{"compound": "SmBiO2Br2", "space_group": "P4mm, tetragonal", "system": "1 + 1 superlattice", "method": "LDA (VWN)", "spin polarization near EF [%]": 99.00, "highest spin moment of any atom [Bohr magnetons]": 5.133}
{"compound": "Mn4FeCoGe2", "space_group": "P-4m2, tetragonal", "system": "1 + 1 superlattice", "method": "r²SCAN", "remark": "doubtful: the average over energy may be far from the value at the Fermi level itself, and can even change the other way", "spin polarization near EF [%]": -6.95}
{"compound": "Ti3Pb", "space_group": "Pm-3n, cubic", "method": "r²SCAN+rVV10", "spin polarization near EF [%]": -1.96, "highest spin moment of any atom [Bohr magnetons]": 0.914}
{"compound": "HfTiI5Br", "space_group": "Cm, monoclinic", "system": "1 + 1 superlattice", "method": "LDA", "remark": "doubtful: the k-mesh, or the interpolation on it, may be too coarse", "spin polarization near EF [%]": 49.42, "highest spin moment of any atom [Bohr magnetons]": 0.545}
{"compound": "CrRh3Zn2", "space_group": "P4/mmm", "method": "GGA-PBEsol", "spin polarization near EF [%]": 46.49, "highest spin moment of any atom [Bohr magnetons]": 2.009}
{"compound": "Mn2Ga2Se5", "system": "isolated sheet, two layers, parallel, Se over Se", "method": "r²SCAN+rVV10", "remark": "doubtful", "spin polarization near EF [%]": 72.87}
{"compound": "CaIrO3", "space_group": "Cmcm", "method": "HSE", "remark": "doubtful", "spin polarization near EF [%]": -93.41}